First-principles data

Compound; Case; Theory; Remark; Mean nearest-neighbor distance of As [Å]; Shortest nearest-neighbor distance of As [Å]; Longest nearest-neighbor distance of As [Å]; Displacement of As from the lattice site [Å]; Mean nearest-neighbor distance of the replaced atom in the undoped host [Å]
arsenic-doped R3m InGaZnO4 with a dopant concentration of 1.4×10²¹ cm⁻³ (11.1% of the gallium sites); crystal with Ga and Zn in separate layers, periodic array of neutral dopants, at the undoped r2SCAN lattice, site symmetry m; r2SCAN; "not checked against measurements; the cell's shape limits the site symmetry; another form is close in energy, and other methods may prefer it"; 2.033; 2.007; 2.060; 0.03; 1.932